Computed values

Task: estimate the r2SCAN+U shifted to the HSE06 gap result for monoclinic Ca₂O₆WY (space group C2/m, no. 12).
Answer: theoretical absorption threshold measured from the band-gap energy 1.06 eV, E_onset (direct absorption, α = 10/μm) 2.94 eV, direct-transition absorption coefficient α(589 nm) 0.64 per μm and limiting efficiency of a 0.5-micrometre-thick solar cell based on the direct absorption spectrum 8.9 %

Task: estimate the r2SCAN shifted to the HSE06 gap result for monoclinic Bi₂Ir₂TiZr (space group Pm, no. 6).
Answer: theoretical absorption threshold measured from the band-gap energy 0.05 eV, E_onset (direct absorption, α = 10/μm) 2.01 eV, direct-transition absorption coefficient α(589 nm) 12 per μm and limiting efficiency of a 0.5-micrometre-thick solar cell based on the direct absorption spectrum 31.0 %

Task: estimate the r2SCAN+rVV10 shifted to the HSE06 gap result for MnSn4Te5 (space group I4).
Answer: theoretical absorption threshold measured from the band-gap energy 0.45 eV, E_onset (direct absorption, α = 10/μm) 1.02 eV, direct-transition absorption coefficient α(589 nm) 100 per μm and limiting efficiency of a 0.5-micrometre-thick solar cell based on the direct absorption spectrum 8.0 %

Task: estimate the r2SCAN shifted to the HSE06 gap result for YNbON2 (space group Pmc21).
Answer: theoretical absorption threshold measured from the band-gap energy 0.36 eV, E_onset (direct absorption, α = 10/μm) 2.89 eV, direct-transition absorption coefficient α(589 nm) 0.00 per μm and limiting efficiency of a 0.5-micrometre-thick solar cell based on the direct absorption spectrum 9.9 %

Q: What does r2SCAN shifted to the HSE06 gap give for tetragonal Bi₂BrErO₄ (space group P4/mmm, no. 123) (remark: 4f levels left out)?
A: The theoretical absorption threshold measured from the band-gap energy is 0.72 eV, the E_onset (direct absorption, α = 10/μm) is 4.34 eV, the direct-transition absorption coefficient α(589 nm) is 0.00 per μm and the limiting efficiency of a 0.5-micrometre-thick solar cell based on the direct absorption spectrum is 3.2 %.

Q: What does r2SCAN+U shifted to the HSE06 gap give for Cu3Mo4O12 (space group R-3)?
A: The theoretical absorption threshold measured from the band-gap energy is 0.01 eV, the E_onset (direct absorption, α = 10/μm) is 0.97 eV, the direct-transition absorption coefficient α(589 nm) is 36 per μm and the limiting efficiency of a 0.5-micrometre-thick solar cell based on the direct absorption spectrum is 6.3 %.

Task: estimate the r2SCAN+rVV10 shifted to the HSE06 gap result for Cs2P3 (space group Fddd).
Answer: theoretical absorption threshold measured from the band-gap energy 0.20 eV, E_onset (direct absorption, α = 10/μm) 1.95 eV, direct-transition absorption coefficient α(589 nm) 23 per μm and limiting efficiency of a 0.5-micrometre-thick solar cell based on the direct absorption spectrum 22.1 %

Q: What does r2SCAN+U shifted to the HSE06 gap give for monoclinic B₄Co₃O₁₂Pa (space group C2, no. 5)?
A: The theoretical absorption threshold measured from the band-gap energy is 0.01 eV, the E_onset (direct absorption, α = 10/μm) is 2.94 eV, the direct-transition absorption coefficient α(589 nm) is 6.0 per μm and the limiting efficiency of a 0.5-micrometre-thick solar cell based on the direct absorption spectrum is 22.2 %.

Task: estimate the r2SCAN shifted to the HSE06 gap result for rhombohedral O₆PdPtSr₂ (space group R3̄, no. 148).
Answer: theoretical absorption threshold measured from the band-gap energy 0.03 eV, E_onset (direct absorption, α = 10/μm) 1.53 eV, direct-transition absorption coefficient α(589 nm) 60 per μm and limiting efficiency of a 0.5-micrometre-thick solar cell based on the direct absorption spectrum 32.0 %

Q: What does r2SCAN+rVV10 shifted to the HSE06 gap give for rhombohedral AgLaSSe (space group R3̄m, no. 166)?
A: The theoretical absorption threshold measured from the band-gap energy is 0.07 eV, the E_onset (direct absorption, α = 10/μm) is 3.11 eV, the direct-transition absorption coefficient α(589 nm) is 0.00 per μm and the limiting efficiency of a 0.5-micrometre-thick solar cell based on the direct absorption spectrum is 9.4 %.

Task: estimate the r2SCAN+rVV10 shifted to the HSE06 gap result for monoclinic Br₃ClOs (space group Cc, no. 9).
Answer: theoretical absorption threshold measured from the band-gap energy 0.02 eV, E_onset (direct absorption, α = 10/μm) 1.10 eV, direct-transition absorption coefficient α(589 nm) 9.8 per μm and limiting efficiency of a 0.5-micrometre-thick solar cell based on the direct absorption spectrum 30.5 %

Task: estimate the r2SCAN shifted to the HSE06 gap result for monoclinic AgO₁₂Pu₃Tl₂ (space group C2/m, no. 12).
Answer: theoretical absorption threshold measured from the band-gap energy 0.39 eV, E_onset (direct absorption, α = 10/μm) 2.70 eV, direct-transition absorption coefficient α(589 nm) 0.34 per μm and limiting efficiency of a 0.5-micrometre-thick solar cell based on the direct absorption spectrum 14.8 %

Task: estimate the r2SCAN shifted to the HSE06 gap result for monoclinic FeRuTe₄ (space group P2/m, no. 10).
Answer: theoretical absorption threshold measured from the band-gap energy 0.51 eV, E_onset (direct absorption, α = 10/μm) 1.75 eV, direct-transition absorption coefficient α(589 nm) 24 per μm and limiting efficiency of a 0.5-micrometre-thick solar cell based on the direct absorption spectrum 18.2 %

Task: estimate the r2SCAN+rVV10 shifted to the HSE06 gap result for rhombohedral In₂Mg₂S₅ (space group R3m, no. 160).
Answer: theoretical absorption threshold measured from the band-gap energy 0.35 eV, E_onset (direct absorption, α = 10/μm) 2.80 eV, direct-transition absorption coefficient α(589 nm) 0.43 per μm and limiting efficiency of a 0.5-micrometre-thick solar cell based on the direct absorption spectrum 16.0 %

Q: What does r2SCAN shifted to the HSE06 gap give for Ba16Re6O37 (space group C2/m)?
A: The theoretical absorption threshold measured from the band-gap energy is 0.70 eV, the E_onset (direct absorption, α = 10/μm) is 3.92 eV, the direct-transition absorption coefficient α(589 nm) is 0.00 per μm and the limiting efficiency of a 0.5-micrometre-thick solar cell based on the direct absorption spectrum is 2.1 %.

Q: What does r2SCAN+rVV10 shifted to the HSE06 gap give for orthorhombic BaCdK₂P₂ (space group Pmc2₁, no. 26)?
A: The theoretical absorption threshold measured from the band-gap energy is 0.16 eV, the E_onset (direct absorption, α = 10/μm) is 2.35 eV, the direct-transition absorption coefficient α(589 nm) is 7.1 per μm and the limiting efficiency of a 0.5-micrometre-thick solar cell based on the direct absorption spectrum is 27.7 %.